Calculated properties

CdHg5S4Te2 (P3m1, No. 156), [11-20] axis strained uniaxially by +1% / PBEsol / volume per atom: 28.2 Å3/atom
CdMoN2 (P63/mmc, No. 194) / LDA / volume per atom: 11.1 Å3/atom
Ti5VAl2C4 (P-3m1, No. 164) / r2SCAN / density of states within about 0.4 eV of the Fermi energy: 0.320 states/eV per atom
NaLi2BrI2 (I4/mmm, No. 139), external pressure of 1 GPa / HSE06 / calculated minimum direct band gap: 5.244 eV